First-principles data

niobium(III) nitride [P$\bar{6}$m2], H diffusing interstitially, (001) in-plane diffusion, the slowest direction, tunnelling not included | PBEsol + harmonic transition-state theory on rescaled r2SCAN geometries and vibrations (remark: not checked against measurements) | base-10 logarithm of the diffusivity D (m²/s) at 100 °C -35.4 | base-10 logarithm of the diffusivity D (m²/s) at 400 °C -22.1 | base-10 logarithm of the diffusivity D (m²/s) at 800 °C -15.9 | effective activation energy of diffusivity, −k$_B$ d(ln D)/d(1/T), at 400 °C 2.22 eV | common logarithm of the diffusion frequency factor D₀ in m²/s at 400 °C -5.5
titanium(III) nitride [Fm$\bar{3}$m], I diffusing interstitially, in its equilibrium configuration I kicks out a host N atom and occupies its site | RPBE + harmonic transition-state theory on rescaled r2SCAN geometries and vibrations (remark: not checked against measurements; the small cell strains the interstitial, raising its energy; the small cell strains the saddle, raising its energy; a lower path may have been missed; most of the impurity would be trapped at vacancies, so a measured diffusivity would be lower) | base-10 logarithm of the diffusivity D (m²/s) at 100 °C -55.2 | base-10 logarithm of the diffusivity D (m²/s) at 400 °C -33.7 | base-10 logarithm of the diffusivity D (m²/s) at 800 °C -23.7 | effective activation energy of diffusivity, −k$_B$ d(ln D)/d(1/T), at 400 °C 3.58 eV | common logarithm of the diffusion frequency factor D₀ in m²/s at 400 °C -6.8
titanium [P6$_3$/mmc], B diffusing interstitially, along the fastest diffusion direction, in the (001) plane | RPBE + harmonic transition-state theory on rescaled r2SCAN geometries and vibrations (remark: the same calculation in r2SCAN missed its lab check on diffusivities) | base-10 logarithm of the diffusivity D (m²/s) at 100 °C -22.1 | base-10 logarithm of the diffusivity D (m²/s) at 400 °C -14.8 | base-10 logarithm of the diffusivity D (m²/s) at 800 °C -11.4 | effective activation energy of diffusivity, −k$_B$ d(ln D)/d(1/T), at 400 °C 1.21 eV | common logarithm of the diffusion frequency factor D₀ in m²/s at 400 °C -5.7
trinickel aluminide [Pm$\bar{3}$m], F diffusing interstitially | r2SCAN+rVV10 + harmonic transition-state theory on rescaled r2SCAN geometries and vibrations (remark: not checked against measurements; run without spin, though r2SCAN would give the crystal moments; most of the impurity would be trapped at vacancies, so a measured diffusivity would be lower) | base-10 logarithm of the diffusivity D (m²/s) at 100 °C -12.9 | base-10 logarithm of the diffusivity D (m²/s) at 400 °C -10.1 | base-10 logarithm of the diffusivity D (m²/s) at 800 °C -8.8 | effective activation energy of diffusivity, −k$_B$ d(ln D)/d(1/T), at 400 °C 0.47 eV | common logarithm of the diffusion frequency factor D₀ in m²/s at 400 °C -6.5
molybdenum [Im$\bar{3}$m], B diffusing interstitially | RPBE + harmonic transition-state theory on rescaled r2SCAN geometries and vibrations (remark: the same calculation in r2SCAN missed its lab check on diffusivities) | base-10 logarithm of the diffusivity D (m²/s) at 100 °C -22.6 | base-10 logarithm of the diffusivity D (m²/s) at 400 °C -15.5 | base-10 logarithm of the diffusivity D (m²/s) at 800 °C -12.2 | effective activation energy of diffusivity, −k$_B$ d(ln D)/d(1/T), at 400 °C 1.19 eV | common logarithm of the diffusion frequency factor D₀ in m²/s at 400 °C -6.6
copper dialuminide [I4/mcm], C diffusing interstitially, ∥ [001], fastest axis | r2SCAN + harmonic transition-state theory (remark: not checked against measurements) | base-10 logarithm of the diffusivity D (m²/s) at 100 °C -17.1 | base-10 logarithm of the diffusivity D (m²/s) at 400 °C -11.9 | base-10 logarithm of the diffusivity D (m²/s) at 800 °C -9.5 | effective activation energy of diffusivity, −k$_B$ d(ln D)/d(1/T), at 400 °C 0.87 eV | common logarithm of the diffusion frequency factor D₀ in m²/s at 400 °C -5.4
copper [Fm$\bar{3}$m], I diffusing interstitially, in its equilibrium configuration I kicks out a host Cu atom and occupies its site | r2SCAN + harmonic transition-state theory (remark: not checked against measurements; the small cell strains the interstitial, raising its energy; the small cell strains the saddle, raising its energy; most of the impurity would be trapped at vacancies, so a measured diffusivity would be lower) | base-10 logarithm of the diffusivity D (m²/s) at 100 °C -20.6 | base-10 logarithm of the diffusivity D (m²/s) at 400 °C -14.8 | base-10 logarithm of the diffusivity D (m²/s) at 800 °C -12.1 | effective activation energy of diffusivity, −k$_B$ d(ln D)/d(1/T), at 400 °C 0.97 eV | common logarithm of the diffusion frequency factor D₀ in m²/s at 400 °C -7.5
TiAl [P4/mmm], O migration by the interstitial mechanism, in the slowest direction, nearly isotropic | r2SCAN+rVV10 + harmonic transition-state theory on rescaled r2SCAN geometries and vibrations (remark: not checked against measurements; run without spin, though r2SCAN would give the crystal moments; a lower path may have been missed; reaching this path from the most stable site may cost more) | base-10 logarithm of the diffusivity D (m²/s) at 100 °C -24.3 | base-10 logarithm of the diffusivity D (m²/s) at 400 °C -16.1 | base-10 logarithm of the diffusivity D (m²/s) at 800 °C -12.2 | effective activation energy of diffusivity, −k$_B$ d(ln D)/d(1/T), at 400 °C 1.37 eV | common logarithm of the diffusion frequency factor D₀ in m²/s at 400 °C -5.8
elemental ruthenium [P6$_3$/mmc], O diffusing interstitially, ∥ [001], fastest axis | PBEsol + harmonic transition-state theory on rescaled r2SCAN geometries and vibrations (remark: the same calculation in r2SCAN missed its lab check on diffusivities; reaching this path from the most stable site may cost more) | base-10 logarithm of the diffusivity D (m²/s) at 100 °C -20.9 | base-10 logarithm of the diffusivity D (m²/s) at 400 °C -14.5 | base-10 logarithm of the diffusivity D (m²/s) at 800 °C -11.5 | effective activation energy of diffusivity, −k$_B$ d(ln D)/d(1/T), at 400 °C 1.07 eV | common logarithm of the diffusion frequency factor D₀ in m²/s at 400 °C -6.5
cobalt metal [P6$_3$/mmc], H diffusing interstitially, ferromagnetic, no tunneling, in the slowest direction, nearly isotropic | RPBE + harmonic transition-state theory (remark: this method missed its lab check on activation energies) | base-10 logarithm of the diffusivity D (m²/s) at 100 °C -13.9 | base-10 logarithm of the diffusivity D (m²/s) at 400 °C -10.4 | base-10 logarithm of the diffusivity D (m²/s) at 800 °C -8.8 | effective activation energy of diffusivity, −k$_B$ d(ln D)/d(1/T), at 400 °C 0.57 eV | common logarithm of the diffusion frequency factor D₀ in m²/s at 400 °C -6.1
niobium trialuminide [I4/mmm], F diffusing interstitially, along the fastest diffusion direction, in the (001) plane | PBEsol + harmonic transition-state theory on rescaled r2SCAN geometries and vibrations (remark: not checked against measurements; a lower path may have been missed; the barrier differs much at the rougher settings that chose the path) | base-10 logarithm of the diffusivity D (m²/s) at 100 °C -11.7 | base-10 logarithm of the diffusivity D (m²/s) at 400 °C -9.4 | base-10 logarithm of the diffusivity D (m²/s) at 800 °C -8.3 | effective activation energy of diffusivity, −k$_B$ d(ln D)/d(1/T), at 400 °C 0.38 eV | common logarithm of the diffusion frequency factor D₀ in m²/s at 400 °C -6.5
titanium disilicide [Fddd], F diffusing interstitially, a < b < c setting, in the [100] direction, where diffusion is fastest | r2SCAN+rVV10 + harmonic transition-state theory on rescaled r2SCAN geometries and vibrations (remark: not checked against measurements; most of the impurity would be trapped at vacancies, so a measured diffusivity would be lower) | base-10 logarithm of the diffusivity D (m²/s) at 100 °C -11.4 | base-10 logarithm of the diffusivity D (m²/s) at 400 °C -9.5 | base-10 logarithm of the diffusivity D (m²/s) at 800 °C -8.6 | effective activation energy of diffusivity, −k$_B$ d(ln D)/d(1/T), at 400 °C 0.32 eV | common logarithm of the diffusion frequency factor D₀ in m²/s at 400 °C -7.1
Hf [P63/mmc], H migration by the interstitial mechanism, no tunneling, in the slowest direction, nearly isotropic | r2SCAN + harmonic transition-state theory (remark: this method missed its lab check on activation energies) | base-10 logarithm of the diffusivity D (m²/s) at 100 °C -12.8 | base-10 logarithm of the diffusivity D (m²/s) at 400 °C -9.9 | base-10 logarithm of the diffusivity D (m²/s) at 800 °C -8.5 | effective activation energy of diffusivity, −k$_B$ d(ln D)/d(1/T), at 400 °C 0.48 eV | common logarithm of the diffusion frequency factor D₀ in m²/s at 400 °C -6.3
additional Cl atom in a-Ta$_2$N, without quantum tunnelling, averaged across cells | r2SCAN + harmonic transition-state theory (remark: not checked against measurements; the glass itself settled at a site, which makes this unsure; a saddle's energy may be too low, if the glass itself settled; a most stable site has a host atom moved to another place, and a lower one may have been missed; an unconverged hop may be higher; a cell of the glass isn't fully settled; for H in metallic glasses such barriers are mostly above the measured ones; a learned potential made the glass; may be off by several orders of magnitude) | decimal logarithm of diffusivity D in m²·s⁻¹ at T = 25 °C -70.8 | decimal logarithm of diffusivity D in m²·s⁻¹ at T = 100 °C -58.0 | decimal logarithm of diffusivity D in m²·s⁻¹ at T = 400 °C -35.3
Ti$_2$CN [I4$_1$/amd], H diffusing interstitially, without tunneling correction, fastest diffusion direction [001] | r2SCAN+rVV10 + harmonic transition-state theory on rescaled r2SCAN geometries and vibrations (remark: not checked against measurements; most of the impurity would be trapped at vacancies, so a measured diffusivity would be lower) | base-10 logarithm of the diffusivity D (m²/s) at 100 °C -12.5 | base-10 logarithm of the diffusivity D (m²/s) at 400 °C -9.7 | base-10 logarithm of the diffusivity D (m²/s) at 800 °C -8.4 | effective activation energy of diffusivity, −k$_B$ d(ln D)/d(1/T), at 400 °C 0.46 eV | common logarithm of the diffusion frequency factor D₀ in m²/s at 400 °C -6.3
NiSi [Pnma], N migration by the interstitial mechanism, in the fastest direction, along [100] | PBEsol + harmonic transition-state theory on rescaled r2SCAN geometries and vibrations (remark: not checked against measurements; one hop wasn't confirmed by a DFT saddle, so a barrier may be higher; reaching this path from the most stable site may cost more) | base-10 logarithm of the diffusivity D (m²/s) at 100 °C -17.4 | base-10 logarithm of the diffusivity D (m²/s) at 400 °C -12.7 | base-10 logarithm of the diffusivity D (m²/s) at 800 °C -10.5 | effective activation energy of diffusivity, −k$_B$ d(ln D)/d(1/T), at 400 °C 0.79 eV | common logarithm of the diffusion frequency factor D₀ in m²/s at 400 °C -6.8
niobium subnitride [P$\bar{3}$1m], H diffusing interstitially, along [001], the slowest diffusion direction, tunneling neglected | r2SCAN + harmonic transition-state theory (remark: not checked against measurements; reaching this path from the most stable site may cost more) | base-10 logarithm of the diffusivity D (m²/s) at 100 °C -19.6 | base-10 logarithm of the diffusivity D (m²/s) at 400 °C -13.5 | base-10 logarithm of the diffusivity D (m²/s) at 800 °C -10.7 | effective activation energy of diffusivity, −k$_B$ d(ln D)/d(1/T), at 400 °C 1.01 eV | common logarithm of the diffusion frequency factor D₀ in m²/s at 400 °C -5.9
molybdenum monophosphide [P$\bar{6}$m2], H diffusing interstitially, (001) in-plane diffusion, the slowest direction, tunnelling not included | r2SCAN+rVV10 + harmonic transition-state theory on rescaled r2SCAN geometries and vibrations (remark: not checked against measurements) | base-10 logarithm of the diffusivity D (m²/s) at 100 °C -29.8 | base-10 logarithm of the diffusivity D (m²/s) at 400 °C -19.1 | base-10 logarithm of the diffusivity D (m²/s) at 800 °C -14.1 | effective activation energy of diffusivity, −k$_B$ d(ln D)/d(1/T), at 400 °C 1.79 eV | common logarithm of the diffusion frequency factor D₀ in m²/s at 400 °C -5.7
Ir [Fm-3m], Cl migration by the interstitial mechanism | r2SCAN+rVV10 + harmonic transition-state theory on rescaled r2SCAN geometries and vibrations (remark: not checked against measurements; the small cell strains the interstitial, raising its energy; the small cell strains the saddle, raising its energy; most of the impurity would be trapped at vacancies, so a measured diffusivity would be lower) | base-10 logarithm of the diffusivity D (m²/s) at 100 °C -34.8 | base-10 logarithm of the diffusivity D (m²/s) at 400 °C -22.1 | base-10 logarithm of the diffusivity D (m²/s) at 800 °C -16.2 | effective activation energy of diffusivity, −k$_B$ d(ln D)/d(1/T), at 400 °C 2.11 eV | common logarithm of the diffusion frequency factor D₀ in m²/s at 400 °C -6.3
additional F atom in a-Ti$_{35}$Si$_{22}$N$_{43}$, without quantum tunnelling, averaged across cells | RPBE + harmonic transition-state theory on rescaled r2SCAN geometries and vibrations (remark: not checked against measurements; the glass itself settled at a site, which makes this unsure; for H in metallic glasses such barriers are mostly above the measured ones; a learned potential made the glass; may be off by several orders of magnitude) | decimal logarithm of diffusivity D in m²·s⁻¹ at T = 25 °C -47.1 | decimal logarithm of diffusivity D in m²·s⁻¹ at T = 100 °C -39.0 | decimal logarithm of diffusivity D in m²·s⁻¹ at T = 400 °C -24.6
Ti2AlC [P63/mmc], H migration by the interstitial mechanism, no tunneling, in the fastest direction, within the (001) plane | PBEsol + harmonic transition-state theory on rescaled r2SCAN geometries and vibrations (remark: not checked against measurements) | base-10 logarithm of the diffusivity D (m²/s) at 100 °C -11.0 | base-10 logarithm of the diffusivity D (m²/s) at 400 °C -8.9 | base-10 logarithm of the diffusivity D (m²/s) at 800 °C -8.0 | effective activation energy of diffusivity, −k$_B$ d(ln D)/d(1/T), at 400 °C 0.33 eV | common logarithm of the diffusion frequency factor D₀ in m²/s at 400 °C -6.5
Ni3Si [Pm-3m], N migration by the interstitial mechanism | PBEsol + harmonic transition-state theory on rescaled r2SCAN geometries and vibrations (remark: not checked against measurements; reaching this path from the most stable site may cost more) | base-10 logarithm of the diffusivity D (m²/s) at 100 °C -23.6 | base-10 logarithm of the diffusivity D (m²/s) at 400 °C -15.5 | base-10 logarithm of the diffusivity D (m²/s) at 800 °C -11.8 | effective activation energy of diffusivity, −k$_B$ d(ln D)/d(1/T), at 400 °C 1.34 eV | common logarithm of the diffusion frequency factor D₀ in m²/s at 400 °C -5.5
ruthenia [P4$_2$/mnm], H diffusing interstitially, (001) in-plane diffusion, the slowest direction, tunnelling not included | PBEsol + harmonic transition-state theory on rescaled r2SCAN geometries and vibrations (remark: not checked against measurements; run without spin, though r2SCAN would give the crystal moments) | base-10 logarithm of the diffusivity D (m²/s) at 100 °C -22.8 | base-10 logarithm of the diffusivity D (m²/s) at 400 °C -15.3 | base-10 logarithm of the diffusivity D (m²/s) at 800 °C -11.9 | effective activation energy of diffusivity, −k$_B$ d(ln D)/d(1/T), at 400 °C 1.24 eV | common logarithm of the diffusion frequency factor D₀ in m²/s at 400 °C -6.0
iridium(IV) oxide [P4$_2$/mnm], F diffusing interstitially, along the slowest direction, in the (001) plane | r2SCAN + harmonic transition-state theory (remark: not checked against measurements; most of the impurity would be trapped at vacancies, so a measured diffusivity would be lower) | base-10 logarithm of the diffusivity D (m²/s) at 100 °C -35.8 | base-10 logarithm of the diffusivity D (m²/s) at 400 °C -22.6 | base-10 logarithm of the diffusivity D (m²/s) at 800 °C -16.4 | effective activation energy of diffusivity, −k$_B$ d(ln D)/d(1/T), at 400 °C 2.20 eV | common logarithm of the diffusion frequency factor D₀ in m²/s at 400 °C -6.1